| formula | space group | case | functional | calculated minimum direct band gap [eV] |
|---|---|---|---|---|
| ordered Sr0.5Ca0.5Se3 | P-4, No. 81 | on the lattice of SrCaS6 | HISS+SOC | 2.394 |